Simulation summary

Within r²SCAN+rVV10, monoclinic rubidium silver neptunium sulfide (Rb3AgNp2S6) (C2/m, monoclinic) is found to have an atomic volume of 27 A^3/atom.